Calculated properties

Formula & Symmetry & Case & Method & Remark & Result \\
\hline
the reaction RuF5* + H* → RuF4* + HF* on Ru(0001) & - & - & harmonic transition-state theory on RPBE//rev-vdW-DF2 & probably too high; only an estimate, as no saddle converged & log10 of the forward rate constant in s⁻¹ at 200 °C, per site at unit coverages -2.5; log10 of the forward rate constant in s⁻¹ at 300 °C, per site at unit coverages 0.3; log10 of the forward rate constant in s⁻¹ at 400 °C, per site at unit coverages 2.3; common logarithm of the rate constant of the back reaction in s⁻¹ per site, at 300 °C and unit coverages 1.5 \\
gaseous MoCl4(OEt)⁺ & - & singlet, cation of: tetrachloro(ethoxo)molybdenum & ωB97X-D3(BJ) & the ion is at best metastable & θ_max(Cl–Mo–O) 168 degrees \\
the reaction CH3O* → HCHO* + H* on Sc/Si-terminated ScSi(010) (axes c < a < b) & - & - & harmonic transition-state theory on rev-vdW-DF2 & this method missed its lab check on barriers & log10(k_f/s⁻¹) at 200 °C 1.1; log10(k_f/s⁻¹) at 300 °C 3.0; log10(k_f/s⁻¹) at 400 °C 4.4; common logarithm of the rate constant of the back reaction in s⁻¹ per site, at 300 °C and unit coverages 6.7 \\
decomposition of Si₂H₆* into SiH₃SiH₂* and H* over Si-terminated C54 TiSi₂(111) with N(CH₃)₂ preadsorbed at 3.7 × 10¹⁴ cm⁻² & - & 1.36 nm² cell & optB88-vdW//rev-vdW-DF2 & not checked against measurements; an adsorbed state may be short-lived; it may split as it lands & ΔE_rxn (species adsorbed separately) -0.23 eV \\
cubic cobalt disilicide & Fm3̄m & free-standing 1.24 nm thick (100) film, 9 atomic layers, both faces Si-terminated, with 7.1 H atoms/nm² adsorbed in an ordered layer on the top face & r²SCAN & - & relaxed interlayer distance between layers 1 and 2 from the top 1.261 Å; relaxed interlayer distance between layers 2 and 3 from the top 1.382 Å; relaxed interlayer distance between layers 3 and 4 from the top 1.310 Å \\
MoF₂_ads + H_ads → MoF_ads + HF_ads on Mo₂N(001) (β phase, Mo/N-terminated) & - & - & rev-vdW-DF2 & - & Mo-F separation at the saddle point for the dissociating bond 3.44 Å; F-H separation at the saddle point for the nascent bond 1.14 Å; abs(ν_imag) at the TS, rigid slab 574 1/cm; total net Bader charge of the adsorbed species in the TS geometry -0.48 e; change in forward activation energy on including zero-point energy -0.07 eV \\
bare TiN(100) slab & - & reaction [C4H9O3P]H* + Ru(EtCp)(dmpd) → [C4H9O3P]Ru(EtCp)* + Hdmpd (Ru(EtCp)(dmpd) = (2,4-dimethylpentadienyl)(ethylcyclopentadienyl)ruthenium) at a full inhibitor layer of butylphosphonic acid (bound by BuPO3H2 → PC4H10O3* + ½ H2; 5.6 per nm²), 1.78 nm² cell & r²SCAN+rVV10 & not checked against measurements; from a constrained structure, not a true saddle; its electronic state is in doubt & activation energy from the adsorbed state 8.76 eV \\
baddeleyite-type hafnium oxide & - & point defect Fe_Hf, charge +1, spin 5/2, about C1 symmetry, nucleus: O with 1 Fe at 1.80 Å and 2 Hf at 2.15 to 2.19 Å, 1.8 Å from the atom with the most spin & HSE & - & p-orbital spin population in the atom's PAW sphere 0.092 electrons \\